Computed values

When Cl on O's site in beta-Ga2O3 (C2/m) (threefold (two octahedral Ga neighbors) O site, charge +1, no free-carrier scattering, 1e20 defects/cm³, axes b < c < a) is calculated with r2SCAN + T-matrix and Boltzmann transport (remark: this method missed its lab check on dopants that give free carriers; the defect's scattering is probably a little low), the lattice thermal conductivity along the a axis at 300 K is 13.1 W/(m K), the lattice thermal conductivity along the b axis at 300 K is 20.2 W/(m K) and the lattice contribution to the thermal conductivity normal to both the a and b axes at 300 K is 16.9 W/(m K).

We ran PBEsol ΔSCF on r2SCAN+rVV10 geometries on a C atom (bonded to 3 H and N; one of 8 alike) of intact adsorbed Ti(NMe2)4 on clean surface of InGaZnO₄ in the amorphous phase (coverage 0.86 per nm²) (remark: not checked against measurements; one small patch, and a learned potential made the glass; at best metastable, as a reacted form is lower) and found that its C 1s core-level shift with respect to C bound to 3 H and N in gaseous Ti(NMe2)4 is 0.20 eV.

We ran ωB97M-V/SMD//B3LYP-D4 with 12 explicit outer waters plus a DLPNO-CCSD(T) correction found without them on ligand exchange between [SiO(OH)₃]⁻ and C₂H₆O₂ yielding [SiO(C₂H₅O₂)(OH)₂]⁻ and H₂O in aqueous solution (ligand, in any protonation state: ethylene glycol) (remark: not checked against measurements, and ωB97M-V/SMD's mean absolute error on binding constants is 1.8 log units) and found that its logarithmic equilibrium constant log K at 25 °C is 0.2.

We ran RPA+rSE@PBEsol//r2SCAN+rVV10 on MeOH adsorbed on Si(111), with one H on each top Si atom (coverage 0.87 per nm², intact) (remark: not checked against measurements) and found that its binding energy to the surface (negative if bound) is -0.20 eV.

When the H-S pair (Hᵢ–S(O)) in zinc oxide (ZnO) (charge +1, Cs symmetry, local vibrational mode: the 2nd highest of 4 found about its light atoms, a bend or wag of H across its bond to O) is calculated with r2SCAN (remark: further local modes may be missing), the ν_harm is 865 cm^-1, the harmonic vibrational frequency of the deuterated defect (H → D) is 629 cm^-1 and the ¹⁸O-labelled mode wavenumber in the harmonic approximation (label replacing one ¹⁶O at 0.98 Å from the H of the defect) is 864 cm^-1.

We ran B2GP-PLYP-D3(BJ)//ωB97X-D3(BJ) on gaseous SeH(OiPr) (name: hydrido(isopropoxo)selenium) (remark: not checked against measurements; the ion is at best metastable) and found that its AIE is 8.32 eV.

We ran r2SCAN+rVV10 on WF₆ adsorption on the bare alpha-quartz SiO₂(0001) slab capped by siloxane bridges (coverage 0.70 per nm², intact) and found that its total Bader charge summed over the adsorbate atoms, net of nuclear charge is -0.01 e and its E_vac(after adsorption) − E_vac(before adsorption) is -0.01 eV.

We ran HSE06 on vacant O site near the junction of GeO₂ with the (001) surface of Ge (3.5 Å into the amorphous GeO2 from interface 2, at a site bonded to 2 Ge) (remark: one site in one model; this method missed its lab check) and found that its isotropic Ge-73 hyperfine coupling constant of the atom with the largest spin density, charge state +1 is -625.7 MHz.

We ran ωB97M-V//ωB97X-D3(BJ) on gaseous IrCp(CO)(PMe3) (name: carbonyl(cyclopentadienyl)(trimethylphosphine)iridium) and found that its E(cation, optimized) − E(cation, neutral geometry) is -0.35 eV.

When a C atom (in C3H7Cl2Si; bonded to 2 H and 2 C) of the adsorbed product of the step O-H* + Si(nPr)Cl3 → O-Si(nPr)Cl2* + HCl on hydroxylated α-Al₂O₃(0001) (15.3 bridging OH/nm²) (coverage 0.73 per nm²) is calculated with r2SCAN on r2SCAN+rVV10 geometries (remark: the product may have lower forms), the initial-state Bader charge of C (no core hole) is 0.03 e, the Bader atomic charge q(C) in the core-hole final state, hole charge counted is -1.07 e and the Bader electrons gained by the adsorbate upon core-hole creation (overestimates the charge transfer) is 0.09.

When the gas-phase dissociation GaH2(OiPr)⁺ → GaH(OiPr) + H⁺ is calculated with ωB97M-V//ωB97X-D3(BJ) (remark: not checked against measurements), the fragmentation energy at 0 K is 7.74 eV.

When N-decorated O vacancy near the interface of amorphous Al₂O₃ on amorphous InGa₃Zn₂O₈ (2.6 Å into the amorphous InGa3Zn2O8 from interface 1) is calculated with TASK (remark: one site in one model; a metastable level in HSE06; the glass itself may hold the carrier; the same calculation in HSE06 missed its lab check), the defect level (0/-1) above EV of a-InGa₃Zn₂O₈ is 0.91 eV.

When Al(Me-amd)(C₂H₅)₂* dissociation into Al(Me-amd)(C₂H₅)* and C₂H₅* on Al/Co-terminated CoAl(110) (Me-amd: N,N'-dimethylacetamidinate) is calculated with rev-vdW-DF2, the length of the breaking Al-C bond in the transition state is 2.93 Å, the ν‡ (magnitude of the imaginary frequency, fixed slab) is 44 cm^-1, the Bader charge on the adsorbate in the transition state (net) is -0.49 e and the ZPE correction to Ea,fwd is -0.01 eV.

When gaseous IF3⁺ (doublet, cation of: iodine trifluoride) is calculated with ωB97X-D3(BJ), the shortest central atom–ligand distance d(I–F) is 1.808 Å, the longest centre–ligand distance r_max(I–F) is 1.858 Å, the minimum bond angle θ(F–I–F) is 85 ° and the largest F–I–F bond angle is 153 °.

We ran r2SCAN-D4//ωB97X-D3(BJ) on dissociative electron attachment to gas-phase SbCl₅ yielding Cl⁻ and SbCl₄ (remark: not checked against measurements) and found that its thermochemical onset at 0 K is -1.26 eV.

When Ag_2 cluster on the clean TaC(100) surface (unreacted with the surface) is calculated with r2SCAN+rVV10 (remark: this method missed its lab check), the energy of the heaped or upright form less the flat-lying form is 0.63 eV.